According to r²SCAN, LaAgOSe (space group P4/nmm, tetragonal) (at T = 300 K) has a median speed (heat carriers along the best direction) of 1.8 km/s and a median lifetime (heat carriers along the best direction) of 1.1 ps.

According to r2SCAN+rVV10, Ba2MgAsP (space group Cmc21, orthorhombic) (at T = 300 K) has a cubic forces at classical thermal displacements percent of harmonic of 18, a four phonon percent of heat carrying phonons scattering of 5 and a tunnelling percent of conductivity of 4.